{"formula": "aqueous-phase rupture of the Si–O linkage by H2O, facilitated by H3PO4, in aluminum silicate modeled as the cluster Si(OH)3-OAl(OH)2(H2O)", "case": "3 additional explicit H₂O, etchant at 1 mol L⁻¹, associative reaction path", "xc": "r2SCAN-D4/SMD//B3LYP-D4", "remark": "this method missed its lab check; in ωB97M-V/SMD it lies below a neighboring minimum, so is no barrier from that side; includes the metal's uptake of water; the metal may hold too few waters; forms with a further bridge, which can be much lower, were left out", "TS2 free energy referenced to the free reactants (H-transfer step, T = 25 °C) [kJ/mol]": 32.4}
{"formula": "cleavage of the Ge–O bond by HCl in water for the GeH2(SiH3)-OH cluster model of SiGe", "case": "3 extra explicit H2O, [preassociated etchant] = 1 M, associative mechanism", "xc": "PBE0-D3(BJ)/SMD//B3LYP-D4", "remark": "this method missed its lab check; no saddle was found, so a constrained structure stands in for it; in ωB97M-V/SMD it lies below a neighboring minimum, so is no barrier from that side", "Gibbs energy of the Ge–O cleavage transition state (TS2) at 25 °C measured from the reactants at infinite separation [kJ/mol]": -3.1}
{"formula": "aqueous reaction of water with the SiGe model cluster GeH2(OH)-SiH3 that breaks the Ge–Si bond", "case": "direct pathway with no adduct intermediate, in pure water, 3 extra water molecules treated explicitly", "xc": "ωB97M-V/C-PCM//B3LYP-D4", "remark": "this method missed its lab check; in ωB97M-V/SMD it lies below a neighboring minimum, so is no barrier from that side", "G_rel of the 2nd TS (2 H transfers, T = 25 °C, zero at isolated reactants) [kJ/mol]": 157.8}
{"formula": "Ge(SiH3)(OH)2-SiH3 + HO2⁻ reaction in aqueous solution (Ge–Si bond oxidation, SiGe cluster model)", "case": "1 further explicit water, etchant at 1 mol/L, multistep oxidation", "xc": "LC-ωPBE-D3(BJ)/SMD//B3LYP-D4", "remark": "this method missed its lab check; no saddle was found, so a constrained structure stands in for it; with so few waters the separated reactants lie too high, so the etchant seems too reactive", "Gibbs energy of the Ge–Si cleavage transition state (TS2) at 25 °C measured from the reactants at infinite separation [kJ/mol]": 19.9}
{"formula": "H3O⁺-promoted acid hydrolysis of the Si–N bond at the Si(OH)2-NH unit of the silicon nitride model ring Si(OH)2NH(SiH2NH)3 in water", "case": "3 additional explicit H₂O, etchant at 1 mol L⁻¹, associative reaction path", "xc": "ωB97M-V/C-PCM//B3LYP-D4", "remark": "this method missed its lab check; in ωB97M-V/SMD it lies below a neighboring minimum, so is no barrier from that side", "TS2 free energy referenced to the free reactants (H-transfer step, T = 25 °C) [kJ/mol]": 36.2, "Gibbs free energy of TS3 (Si-N bond cleavage) relative to the separated reactants at 25 °C [kJ/mol]": 36.2}
{"formula": "the aqueous cleavage of the Si-N bond of Si(NH2)2F-NHSiH3 (a cluster model of silicon nitride) by water", "case": "6 further explicit waters, in pure water, associative path", "xc": "LC-ωPBE-D3(BJ)/SMD//B3LYP-D4", "remark": "this method missed its lab check; in ωB97M-V/SMD it lies below a neighboring minimum, so is no barrier from that side", "TS2 free energy referenced to the free reactants (H-transfer step, T = 25 °C) [kJ/mol]": 49.9, "ΔG(TS3, 2 H transfers) vs. separated reactants at 25 °C [kJ/mol]": 46.8, "ΔG (separated reactants → TS5, H transfer, T = 25 °C) [kJ/mol]": 8.2}
{"formula": "aqueous cleavage of the Ge-O bond of Ge(OH)3-OH by H2O2 (keeping its O-O bond)", "case": "3 additional explicit H₂O, etchant at 1 mol L⁻¹, associative reaction path", "xc": "ωB97M-V/C-PCM//B3LYP-D4", "remark": "this method missed its lab check; in ωB97M-V/SMD it lies below a neighboring minimum, so is no barrier from that side", "TS2 free energy referenced to the free reactants (H-transfer step, T = 25 °C) [kJ/mol]": 43.6}
{"formula": "aqueous cleavage of the Si-O bond of SiF3-OSO2OH (a cluster model of SiO2 in sulfuric acid) by HF with H3O⁺", "case": "3 extra explicit H2O, [preassociated etchant] = 1 M, associative mechanism", "xc": "LC-ωPBE-D3(BJ)/SMD//B3LYP-D4", "remark": "this method missed its lab check; in ωB97M-V/SMD it lies below a neighboring minimum, so is no barrier from that side", "Gibbs energy of the Si–O cleavage transition state (TS2) at 25 °C measured from the reactants at infinite separation [kJ/mol]": -22.8}
{"formula": "the aqueous cleavage of the Ga-As bond of Ga(OH)2(H2O)-AsH2 (a cluster model of GaAs) by acid hydrolysis with H3O⁺", "case": "1 further explicit water, etchant at 1 mol/L, hydrolysis", "xc": "ωB97M-V/C-PCM//B3LYP-D4", "remark": "this method missed its lab check; the vibrations don't confirm a saddle; includes the metal's uptake of water; the metal may hold too few waters; with so few waters the separated reactants lie too high, so the etchant seems too reactive", "Gibbs energy of the Ga–As cleavage transition state (TS2) at 25 °C measured from the reactants at infinite separation [kJ/mol]": 5.5}
{"formula": "Si-N bond breaking by H2O (NH3-assisted, aqueous, Si3N4 cluster model Si(NH2)2F-NHSiH3)", "case": "3 additional explicit H₂O, etchant at 1 mol L⁻¹, associative reaction path", "xc": "ωB97M-V/SMD//B3LYP-D4", "remark": "this method missed its lab check; in ωB97M-V/SMD it lies below a neighboring minimum, so is no barrier from that side", "TS2 free energy referenced to the free reactants (H-transfer step, T = 25 °C) [kJ/mol]": 23.0, "Gibbs free energy of TS3 (H transfer) relative to the separated reactants at 25 °C [kJ/mol]": -5.0}
{"formula": "ethylenediamine-mediated aqueous Si–N bond hydrolysis in the Si(NHSiH3)2F-NHSiH3 cluster model of SiN_x", "case": "3 additional explicit H₂O, etchant at 1 mol L⁻¹, associative reaction path", "xc": "r2SCAN-D4/SMD//B3LYP-D4", "remark": "this method missed its lab check; in ωB97M-V/SMD it lies below a neighboring minimum, so is no barrier from that side", "TS2 free energy referenced to the free reactants (H-transfer step, T = 25 °C) [kJ/mol]": 14.9}
{"formula": "aqueous cleavage of the Si-F bond of Si(OH)3-F by water (helped by F⁻)", "case": "3 additional explicit H₂O, etchant at 1 mol L⁻¹, associative reaction path", "xc": "DLPNO-CCSD(T)/CBS//B3LYP-D4 plus ωB97M-V/SMD solvation", "remark": "this method missed its lab check; the vibrations don't confirm a saddle", "TS2 free energy referenced to the free reactants (H-transfer step, T = 25 °C) [kJ/mol]": 36.7}
{"formula": "aqueous Si-N bond scission in Si(NH2)2(OH)-NHSiH3 (a cluster representing silicon nitride) by HF in the presence of H3O⁺", "case": "3 extra explicit H2O, [preassociated etchant] = 1 M, associative mechanism", "xc": "LC-ωPBE-D3(BJ)/SMD//B3LYP-D4", "remark": "this method missed its lab check; in ωB97M-V/SMD it lies below a neighboring minimum, so is no barrier from that side", "G_rel of the 2nd TS (2 H transfers, T = 25 °C, zero at isolated reactants) [kJ/mol]": -55.5}
{"formula": "acid-mediated hydrolysis of the phosphorus–fluorine bond of the [PH(O)2–F]⁻ ion by H3O⁺ in aqueous medium", "case": "3 additional explicit H₂O, etchant at 1 mol L⁻¹, associative reaction path", "xc": "ωB97M-V/SMD//B3LYP-D4", "remark": "this method missed its lab check; in ωB97M-V/SMD it lies below a neighboring minimum, so is no barrier from that side; probably too high, as the hydronium must stay beside the bond", "TS2 free energy referenced to the free reactants (H-transfer step, T = 25 °C) [kJ/mol]": 74.9}
{"formula": "aqueous cleavage of the Si-O bond of Si(OH)2-O in the ring Si(OH)2O(SiH2O)2 (a cluster model of strained SiO2) by water", "case": "associative mechanism, in pure water, 3 extra water molecules treated explicitly", "xc": "ωB97M-V/C-PCM//B3LYP-D4", "remark": "this method missed its lab check; in ωB97M-V/SMD it lies below a neighboring minimum, so is no barrier from that side", "G_rel of the 2nd TS (2 H transfers, T = 25 °C, zero at isolated reactants) [kJ/mol]": 88.5, "ΔG(TS3, Si–O cleavage + H transfer) vs. separated reactants at 25 °C [kJ/mol]": 83.5}
{"formula": "the aqueous oxidation of the Si-C bond of SiF3-CH3 (a cluster model of a low-k organosilicate) by H2SO5", "case": "3 further explicit waters, etchant at 1 mol/L, its parts already together, multistep oxidation", "xc": "ωB97M-V/C-PCM//B3LYP-D4", "remark": "this method missed its lab check; probably too high, as this functional overestimates saddles with a long O-O bond", "Gibbs energy of the second transition state relative to the separated reactants (C-O forms, Si-C breaks, O-O breaks and H transfer, 25 °C) [kJ/mol]": 180.5}
{"formula": "aqueous cleavage of the Ge-S bond of Ge(OH)3-SGeH3 (a cluster model of sulfur-passivated germanium) by HCl", "case": "3 extra explicit H2O, [preassociated etchant] = 1 M, associative mechanism", "xc": "LC-ωPBE-D3(BJ)/SMD//B3LYP-D4", "remark": "this method missed its lab check; in ωB97M-V/SMD it lies below a neighboring minimum, so is no barrier from that side", "Gibbs energy of the Ge–S cleavage transition state (TS2) at 25 °C measured from the reactants at infinite separation [kJ/mol]": 70.0}
{"formula": "cleavage of the Si–Ge bond by aqueous OH⁻ in the SiF3-GeH3 cluster model of SiGe", "case": "3 additional explicit H₂O, etchant at 1 mol L⁻¹, associative reaction path", "xc": "DLPNO-CCSD(T)/CBS//B3LYP-D4 plus ωB97M-V/SMD solvation", "remark": "this method missed its lab check; in ωB97M-V/SMD it lies below a neighboring minimum, so is no barrier from that side", "G_rel of the 2nd TS (2 H transfers, T = 25 °C, zero at isolated reactants) [kJ/mol]": 25.8, "ΔG (separated reactants → TS5, H transfer, T = 25 °C) [kJ/mol]": -40.2}
{"formula": "aqueous reaction of water with the GaAs model cluster Ga(OH)2(H2O)-AsH2 that breaks the Ga–As bond", "case": "+2 explicit H2O, pure H2O, hydrolysis", "xc": "r2SCAN-D4/SMD//B3LYP-D4", "remark": "this method missed its lab check; in ωB97M-V/SMD it lies below a neighboring minimum, so is no barrier from that side; includes the metal's uptake of water; the metal may hold too few waters", "Gibbs energy of the Ga–As cleavage transition state (TS2) at 25 °C measured from the reactants at infinite separation [kJ/mol]": 20.3}
{"formula": "cleavage of the Nb–O bond by HF in water for the NbO(OH)2-ONbO(OH)2 cluster model of Nb2O5", "case": "extra explicit waters: 3, etchant: 1 M, path: new group binds to the metal first", "xc": "r2SCAN-D4/SMD//B3LYP-D4", "remark": "this method missed its lab check; no saddle was found, so a constrained structure stands in for it; includes the metal's uptake of water; the metal may hold too few waters; forms with a further bridge, which can be much lower, were left out", "Gibbs energy of the Nb–O cleavage transition state (TS2) at 25 °C measured from the reactants at infinite separation [kJ/mol]": -10.2}
{"formula": "NH3-assisted hydrolysis of the Si–O bond in the SiO2 cluster model Si(OSiH3)2F-OSiH3 in aqueous solution", "case": "3 additional explicit H₂O, etchant at 1 mol L⁻¹, associative reaction path", "xc": "ωB97M-V/SMD//B3LYP-D4", "remark": "this method missed its lab check; in ωB97M-V/SMD it lies below a neighboring minimum, so is no barrier from that side", "G_rel of the 2nd TS (2 H transfers, T = 25 °C, zero at isolated reactants) [kJ/mol]": 52.0, "ΔG(TS3, Si–O cleavage + H transfer) vs. separated reactants at 25 °C [kJ/mol]": 51.8}
{"formula": "aqueous cleavage of the Si-As bond of Si(OH)3-AsH2 (a cluster model of arsenic-doped silicon) by OH⁻", "case": "3 additional explicit H₂O, etchant at 1 mol L⁻¹, associative reaction path", "xc": "ωB97M-V/C-PCM//B3LYP-D4", "remark": "this method missed its lab check; in ωB97M-V/SMD it lies below a neighboring minimum, so is no barrier from that side", "Gibbs energy of the Si–As cleavage transition state (TS2) at 25 °C measured from the reactants at infinite separation [kJ/mol]": -13.9}
{"formula": "aqueous reaction Zr(OH)3-OSi(OH)3 + H3PO4 (Zr–O cleavage, Zr silicate cluster model)", "case": "extra explicit waters: 3, etchant: 1 M, path: new group binds to the metal first", "xc": "ωB97M-V/SMD//B3LYP-D4", "remark": "this method missed its lab check; in ωB97M-V/SMD it lies below a neighboring minimum, so is no barrier from that side; includes the metal's uptake of water; the metal may hold too few waters; forms with a further bridge, which can be much lower, were left out", "G_rel of the 2nd TS (2 H transfers, T = 25 °C, zero at isolated reactants) [kJ/mol]": -47.5}
{"formula": "germanium–fluorine bond rupture by water in [GeF4–F]⁻(aq)", "case": "associative mechanism, in pure water, 3 extra water molecules treated explicitly", "xc": "r2SCAN-D4/SMD//B3LYP-D4", "remark": "this method missed its lab check; in ωB97M-V/SMD it lies below a neighboring minimum, so is no barrier from that side", "TS2 free energy referenced to the free reactants (H-transfer step, T = 25 °C) [kJ/mol]": -32.3}
{"formula": "aqueous cleavage of the B-O bond of B(OH)2-OSi(OH)3 (a cluster model of borosilicate glass) by water (helped by ethylenediamine)", "case": "3 additional explicit H₂O, etchant at 1 mol L⁻¹, associative reaction path", "xc": "r2SCAN-D4/SMD//B3LYP-D4", "remark": "this method missed its lab check; in ωB97M-V/SMD it lies below a neighboring minimum, so is no barrier from that side", "G_rel of the 2nd TS (2 H transfers, T = 25 °C, zero at isolated reactants) [kJ/mol]": 5.6}
{"formula": "the aqueous cleavage of the Si-O bond of Si(NH2)3-OSiH3 (a cluster model of silicon oxynitride) by HF with H3O⁺", "case": "3 further explicit waters, etchant at 1 mol/L, its parts already together, associative path", "xc": "LC-ωPBE-D3(BJ)/SMD//B3LYP-D4", "remark": "this method missed its lab check; in ωB97M-V/SMD it lies below a neighboring minimum, so is no barrier from that side", "G_rel of the 2nd TS (2 H transfers, T = 25 °C, zero at isolated reactants) [kJ/mol]": -71.9, "Gibbs free energy of the fourth transition state (H transfer) relative to the separated reactants at 25 °C [kJ/mol]": -94.5}
{"formula": "Si-Ge bond breaking by F⁻(aq) in SiGe modeled as a SiHF2-GeH3 cluster", "case": "3 additional explicit H₂O, etchant at 1 mol L⁻¹, associative reaction path", "xc": "r2SCAN-D4/SMD//B3LYP-D4", "remark": "this method missed its lab check; in ωB97M-V/SMD it lies below a neighboring minimum, so is no barrier from that side", "free energy of the second transition state (formation of the Si–O bond) relative to the isolated reactants at 25 °C [kJ/mol]": 15.5, "ΔG(TS4) vs. separated reactants (2 H transfers, 25 °C) [kJ/mol]": -5.3}
{"formula": "Si–Si bond cleavage in the SiGe cluster model SiH2(OH)-Si(GeH3)3 by OH⁻ in aqueous solution", "case": "3 additional explicit H₂O, etchant at 1 mol L⁻¹, associative reaction path", "xc": "LC-ωPBE-D3(BJ)/SMD//B3LYP-D4", "remark": "this method missed its lab check; in ωB97M-V/SMD it lies below a neighboring minimum, so is no barrier from that side", "G(TS2) − G(separated reactants) for the Si–Si bond-breaking step at 25 °C [kJ/mol]": 32.2}
{"formula": "the aqueous cleavage of the Si-O bond of Si(OH)3-OSiH3 (a cluster model of SiO2) by H3PO4", "case": "3 further explicit waters, etchant at 1 mol/L, associative path", "xc": "LC-ωPBE-D3(BJ)/SMD//B3LYP-D4", "remark": "this method missed its lab check; in ωB97M-V/SMD it lies below a neighboring minimum, so is no barrier from that side", "TS2 free energy referenced to the free reactants (H-transfer step, T = 25 °C) [kJ/mol]": 64.6, "Gibbs free energy of TS3 (Si-O bond cleavage) relative to the separated reactants at 25 °C [kJ/mol]": 70.4}
{"formula": "Si–N bond cleavage by aqueous OH⁻ in the silicon nitride cluster model Si(NHSiH3)2F-NHSiH3", "case": "3 additional explicit H₂O, etchant at 1 mol L⁻¹, associative reaction path", "xc": "LC-ωPBE-D3(BJ)/SMD//B3LYP-D4", "remark": "this method missed its lab check; in ωB97M-V/SMD it lies below a neighboring minimum, so is no barrier from that side", "TS2 free energy referenced to the free reactants (H-transfer step, T = 25 °C) [kJ/mol]": 22.2}
{"formula": "aqueous cleavage of the B-O bond of [B(OH)F2-OSiH3]⁻ (a cluster model of borosilicate glass) by HF", "case": "extra explicit H2O: 3, etchant: 1 mol/L, mechanism: dissociative", "xc": "PBE0-D3(BJ)/SMD//B3LYP-D4", "remark": "this method missed its lab check; no saddle was found, so a constrained structure stands in for it", "free energy of the second transition state (formation of the B–F bond) relative to the isolated reactants at 25 °C [kJ/mol]": 71.1}
{"formula": "the aqueous cleavage of the Ga-O bond of Ga(OH)2(H2O)-OSn(OH)3 (a cluster model of an oxide of In, Ga, Zn or Sn, such as IGZO or ITO) by HCl", "case": "3 further explicit waters, etchant at 1 mol/L, its parts already together, a path on which the metal first binds the new group", "xc": "r2SCAN-D4/SMD//B3LYP-D4", "remark": "this method missed its lab check; the vibrations don't confirm a saddle; includes the metal's uptake of water; the metal may hold too few waters; forms with a further bridge, which can be much lower, were left out", "Gibbs energy of the Ga–O cleavage transition state (TS2) at 25 °C measured from the reactants at infinite separation [kJ/mol]": -86.7}